Computed values

amorphous InGaZnO4 of low density (5.53 g/cm³), O atom (neighbours Ga at 1.86 Å (which has 5 O), Zn at 2.08 Å (5 O), In at 2.25 Å (5 O); 3.36 Å from the defect) at an O vacancy with one H 3.2 Å away (charge -1; as H on metal; the missing O was bonded to 3 In and 1 Ga; the metals nearest to the vacant site are Zn at 1.4 Å, In at 1.8 Å, In at 2.3 Å, Ga at 3.0 Å and Ga at 3.5 Å); HSE06 on r2SCAN geometries (remark: such values missed their lab check; a learned potential made the glass; metals trap two of the electrons, and in HSE06 such forms are almost never as stable as charge +1; includes a lasting rearrangement of the glass); C_Q(¹⁷O) 5.28 MHz; EFG asymmetry parameter η 0.78
IrAl (space group Pm-3m, #221), random substitution of aluminum by titanium, 11.8 per 100 lattice sites, or 24% of the Al sites; r2SCAN on PBEsol geometries (remark: a cell changed shape, which a film might not allow); N(E_F) 0.25 states/(eV atom)
TiN(111)/Hf₀.₅Zr₀.₅O₂ (orthorhombic)/TiN(111) + 5.6 O/nm², O atom (bonded to 1 Si at 1.86 Å, 2 Hf at 2.19 to 2.43 Å and 2 Ti at 2.42 to 2.43 Å; bonded to the added Si; 1.3 Å outside the electrode's outer plane that the polarization points towards) at Si on Ti's site (in the electrode's outer plane that the polarization points towards) in a stack; LAK ΔSCF on r2SCAN geometries (remark: atoms' shifts narrowly missed their lab check; one small model of the interface; the oxide has a head-to-head domain wall); E_B(O 1s, with defect) − E_B(O 1s, same atom without defect) 0.45 eV
Si dangling bond back-bonded to two Si and one O near the HfO₂/Si(001) interface, 0.4 Å into the Si from interface 1, the upper (001) face of Si against HfO2, total charge 0, reaction: Si-F + H2O → Si-OH + HF; RPBE + transition-state theory with a kT/h prefactor (remark: one path at one site in one model; an end point may not be fully relaxed; more than one step, with one saddle converged; not checked against measurements); log10 of the ZPE-corrected forward rate constant in s⁻¹ at 125 °C 6.7; log10 of the ZPE-corrected forward rate constant in s⁻¹ at 400 °C 9.4
amorphous indium gallium zinc oxide with an atomic ratio of In:Ga:Zn = 2:3:1, Ga atom (neighbours O at 1.85, 1.87, 2.15 and 2.16 Å; H at 1.58 Å; nearest metal In at 3.29 Å; 1.58 Å from the defect) at an O vacancy holding two H (charge +2; as one H on metal and a hydroxyl; the missing O was bonded to 2 In and 2 Ga; nearest metals Ga at 1.9 Å, Ga at 2.4 Å, In at 2.5 Å, In at 3.0 Å and In at 3.4 Å); r2SCAN meta-GGA (remark: not checked against measurements; a learned potential made the glass; without the cell's charged background, about 0.2 eV higher per unit of positive charge; with the core hole its sign may differ); initial-state Ga 1s core-level binding energy shift relative to the Ga average in the defect-free film 0.31 eV; initial-state contribution to the Ga 1s binding energy shift, referenced to the same atom with no defect present 0.06 eV
single Ca atom on freestanding 1T-HfS₂ monolayer with one S vacancy in the top S layer; RPBE on r2SCAN+rVV10 geometries (remark: the same calculation in r2SCAN+rVV10 missed its lab check; a site away from the opening is lower); binding energy at the most stable site, relative to the free atom (positive = bound) 2.69 eV; ΔE_min (ref. adatom on pristine sheet) 0.28 eV
ferroelectric Pca2_1 Hf₀.₅Zr₀.₅O₂(001) film sandwiched between Ti-terminated TiN(111) electrodes under short-circuit conditions, 8 cation planes thick, ordered alloy, rock-salt TiN strained to fit the film, abrupt single-domain model, polarization counted from cubic fluorite, with Mo in place of the metal of the electrode's first plane at its top interface, polarized toward the top interface; TASK on r2SCAN+rVV10 geometries (remark: not checked against measurements); out-of-plane electric field E_z inside the film (negative if antiparallel to P) 6.0 MV/cm
amorphous Ga-Zn-O with Ga:Zn = 2:1, O atom (neighbours Ga at 1.82 Å (which has 4 O), Ga at 1.94 Å (4 O), Ga at 1.95 Å (4 O); 1.69 Å from the defect) at an O vacancy (charge +2; the missing O was bonded to 2 Ga and 1 Zn; nearest metals Ga at 1.9 Å, Ga at 2.1 Å, Zn at 2.5 Å, Ga at 3.4 Å and Ga at 3.5 Å), 1 eV broadening, energy scale calibrated to ZnO's measured peak; r2SCAN with half a core hole (remark: such values missed their lab check; a learned potential made the glass); O K-edge absorption onset at a cross section of 0.25 Mb 533.15 eV; O K-edge XAS centroid (528–548 eV) 539.01 eV; energy of the 1st of 2 peaks in the oxygen K-edge X-ray absorption spectrum 535.3 eV; energy of the 2nd of 2 maxima in the oxygen K-edge X-ray absorption spectrum 540.5 eV
reaction of WBr₅ with CH₃OH to form W(CH₃O)Br₄ and HBr in the gas phase; transition-state theory with Eckart tunneling on ωB97M-V//ωB97X-D3(BJ) (remark: this method missed its lab check on rates; strong spin-orbit coupling is left out); log10 of the per-collision reaction probability at 100 °C in the high-pressure limit -4.9; log10 of the per-collision reaction probability at 200 °C in the high-pressure limit -5.0; log10 of the per-collision reaction probability at 300 °C in the high-pressure limit -5.0; log10 of the per-collision reaction probability at 400 °C in the high-pressure limit -5.1
the reaction CHCHO* → C2H2* + O* on Rh(100); rev-vdW-DF2; TS C···O distance (bond cleavage) 1.94 Å; magnitude of the imaginary frequency at the transition state in the rigid-slab approximation 421 cm⁻¹; net charge on the adsorbate at the saddle point (Bader partitioning) -0.84 e; ZPE correction to the forward barrier -0.08 eV
rearranged bare-surface C54-TiSi₂(001) with 3.8 O atoms per nm² adsorbed, removal of one surface atom as Ti(g), 1.57 nm² cell; RPBE//r2SCAN+rVV10 (remark: not checked against measurements; a rebuilt layer, which a real surface needn't reach; an upper bound); E_removal (easiest site found, any ligands from the surface) 6.88 eV
amorphous Ga-Zn-O with Ga:Zn = 5:1, O atom (neighbours Ga at 1.82 Å (which has 4 O), Ga at 1.91 Å (4 O), Ga at 2.06 Å (6 O); 2.67 Å from the defect) at an O vacancy (charge 0; the missing O was bonded to 3 Ga; nearest metals Ga at 1.6 Å, Ga at 1.6 Å, Ga at 2.3 Å, Ga at 3.3 Å and Ga at 3.7 Å), 1 eV broadening, energy scale calibrated to ZnO's measured peak; LAK with a full core hole on r2SCAN geometries (remark: such values missed their lab check; a learned potential made the glass); O K-edge absorption onset at a cross section of 0.25 Mb 532.29 eV; O K-edge XAS centroid (528–548 eV) 538.63 eV; energy of the 1st of 2 peaks in the oxygen K-edge X-ray absorption spectrum 536.1 eV; energy of the 2nd of 2 maxima in the oxygen K-edge X-ray absorption spectrum 541.6 eV
reaction Ir(EtCp)(CO)2* → Ir(cyclo[C(CHCH3)CHCHCHCH])(CO)2* + H* on Ir(111) precovered with 1.9 (EtCp) per nm², 1.61 nm² cell; harmonic transition-state theory on RPBE//rev-vdW-DF2 (remark: an adsorbate's ring lies on the surface, and has nearly left its metal; may be too fast, as any rise to the separated fragments isn't counted; the reactant is unbound in this method, so this means little); log10 of the forward rate constant in s⁻¹ at 200 °C 10.4; log10 of the forward rate constant in s⁻¹ at 300 °C 10.9; log10 of the forward rate constant in s⁻¹ at 400 °C 11.3
rutile GeO2 (space group P42/mnm), interstitial H, charge +1, no free-carrier scattering, averaged over directions; r2SCAN + T-matrix and Boltzmann transport (remark: this method missed its lab check on dopants that give free carriers; the defect's scattering is probably a little low); defect concentration giving Δκ_L/κ_L,0 = −10% at room temperature 1.2e+20 cm⁻³
amorphous Ga-Zn oxide (Ga:Zn = 1:2), Ga atom (bonded to 5 O at 1.87 to 2.15 Å), defect-free, quenched sample 5; r2SCAN meta-GGA (remark: such values missed their lab check; a learned potential made the glass); C_Q (e²qQ/h) of ⁷¹Ga 15.4 MHz; EFG asymmetry parameter η 0.69
HfO2, recoiling O atom, monoclinic baddeleyite structure, axes a < b < c, β = 99°, bonded to 3 Hf, 192-atom cell at 0 K, kicked about 3° off [001], 69° from pointing at a bonded neighbour, on a line that passes 1.0 Å from the O atom 2.6 Å ahead, one trajectory after a recoil of 24.8 eV; r2SCAN meta-GGA (remark: not checked against measurements); stored energy E_stored of the displacement damage after structural relaxation 5.08 eV
unsupported (101) nanosheet comprising 8 cationic layers of orthorhombic Pca21-ZrO₂, polar axis c, with 3 × (O replaced by NH) on each face per 37 Å² cell; r2SCAN+rVV10 (remark: not checked against measurements; includes the effect of the field from its faces' net charge; the bare film is only metastable; it may have no barrier to the lower form; only metastable); ΔE per O → NH substitution vs. the bare slab (NH₃ in, H₂O out, negative if favorable) 0.968 eV
Pt(CH3)3Cp adsorbed on Si-terminated PtSi(011) (axes b < a < c) precovered with 3.8 CH3 per nm², 1.58 nm² cell; r2SCAN+rVV10//rev-vdW-DF2 (remark: the same calculation in rev-vdW-DF2 missed its lab check on clean surfaces); formation energy (against Pt(CH3)3Cp(g)) -1.93 eV
adatom-bearing Co(0001), reaction Co(hfac)* → Co(hfac)(g) at the added Co atom (originally bonded to 3 Co), 1.31 nm² cell; r2SCAN+rVV10 (remark: not checked against measurements; a state may be metastable); E_des(etch product) 4.05 eV
HfB2 (space group P6/mmm), Co migration by the interstitial mechanism; optB86b-vdW on r2SCAN geometries (remark: not checked against measurements; may not be converged with the cell's size); highest saddle-point energy along the Co diffusion path relative to bulk Co 8.10 eV
GaP, pair made of a substitutional Si impurity at the Ga site and a substitutional Te impurity at the P site, charge 0, C3v symmetry, local vibrational mode: the 2nd highest of 3, mostly of atoms other than the defect's Si, 2-fold degenerate, in a phonon gap; HSE06 at r2SCAN's lattice (remark: its lab check passed, but had no case like this); ω_harm (64-site cell, 1 k-point) 326 cm⁻¹
gas-phase ligand-exchange reaction WH₂Br₃ + SiH₄ → WH₃Br₂ + SiH₃Br; PBE0-D3(BJ)//ωB97X-D3(BJ) (remark: not checked against measurements; strong spin-orbit coupling is left out); ΔH_rxn at 298 K 34.6 kJ/mol
abstraction reaction Al(C₂H₅)₃ + H → Al(CH₃CH)(C₂H₅)₂ + H₂ in the gas phase; transition-state theory with Eckart tunneling on r2SCAN-D4//ωB97X-D3(BJ); log10 of the bimolecular rate constant in cm³/(molecule·s) at 100 °C (high-pressure limit) -9.1; log10 of the bimolecular rate constant in cm³/(molecule·s) at 200 °C (high-pressure limit) -9.2; log10 of the bimolecular rate constant in cm³/(molecule·s) at 300 °C (high-pressure limit) -9.3; log10 of the bimolecular rate constant in cm³/(molecule·s) at 400 °C (high-pressure limit) -9.4
amorphous In-Ga-O with In:Ga = 1:1, O atom (bonded to 1 In and 2 Ga at 1.80 to 2.18 Å), defect-free, quenched sample 6; HSE06 on r2SCAN geometries (remark: such values missed their lab check; a learned potential made the glass); C_Q(¹⁷O) 5.51 MHz
N vacancy with added F near the Si₃N₄/Si(001) interface, 3.7 Å into the amorphous Si3N4 from interface 1; HSE06 hybrid DFT (remark: one site in one model; one charge is only metastable; this method missed its lab check); (+1/0) charge transition level above the Si VBM -0.66 eV
amorphous In-Zn oxide (In:Zn = 2:1), O atom (bonded to 3 In and 1 Zn at 2.10 to 2.27 Å), defect-free, quenched sample 6; r2SCAN meta-GGA (remark: such values missed their lab check; a learned potential made the glass); C_Q(¹⁷O) 1.95 MHz; EFG asymmetry parameter η 0.66
reaction CoH(PF₃)₄* → CoH(PF₃)₃* + PF₃* on Co/Si-terminated CoSi(100) precovered with 5.1 CH₃ per nm², 1.56 nm² cell; harmonic transition-state theory on RPBE//rev-vdW-DF2 (remark: only an estimate, as no saddle converged; may be too fast, as any rise to the separated fragments isn't counted); log10 of the reactive sticking probability at 300 °C, assuming no blocking by the layer -37.1
transfer of one hydrogen atom from CH₃CH(CH₃)OH* to the surface, leaving CH₃CH(CH₂)OH*, on Ru(0001) initially covered with 1.9 Cp rings/nm², 1.59 nm² cell; r2SCAN+rVV10//rev-vdW-DF2 (remark: the same calculation in rev-vdW-DF2 missed its lab check on clean surfaces' barriers); transition-state energy relative to the adsorbed reactant 0.65 eV
bare InAs(110), etch step Br2(g) → Br (on 1 As) + Br (on 1 In) (Br2 breaking its Br-Br bond), 1.57 nm² cell; r2SCAN+rVV10 (remark: the saddle may be that of another motion); outward dipole moment of the cell at the TS relative to the unreacted surface -0.37 e Å
pristine Cu₂O(111), C atom (in C2H5; bonded to 3 H and C) of reacted AlEt3 (split into C4H10Al (on Cu and O) and C2H5O (with O from the slab, with no bond to the surface)), coverage 0.81 per nm²; HSE06 ΔSCF on r2SCAN+rVV10 geometries (remark: not checked against measurements; another termination may be more stable; the surface is metastable, as it has a lower form; other products may be lower); C 1s chemical shift ΔE_b against C with 3 H and one C as neighbours in a free triethylaluminium (TEAl) molecule -0.32 eV
bismuth adatom on platinum (100); transition-state theory on RPBE with r2SCAN+rVV10's prefactor (remark: the same calculation in r2SCAN+rVV10 missed its lab check on barriers); jump rate per path along the easiest diffusion direction at 25 °C 0.00019 s⁻¹; jump rate per path along the easiest diffusion direction at 100 °C 0.31 s⁻¹; jump rate per path along the easiest diffusion direction at 250 °C 1400 s⁻¹; jump rate per path along the easiest diffusion direction at 400 °C 150000 s⁻¹
wurtzite GaN (space group P63mc), Be on Ga's site next to Ca on Ga's site, net spin 0 μB at charge 0 and 1 μB at charge -1; HISS (remark: the carrier changes its orbital on the way; one vibration describes it poorly; from an extrapolated curve; such barriers missed their lab check, and real ones can be far lower); classical electron capture barrier at charge 0 from the configuration coordinate diagram 0.15 eV; Marcus activation energy for electron capture by the defect in charge state 0 0.00 eV; Marcus activation energy for hole capture by the defect in charge state -1 0.34 eV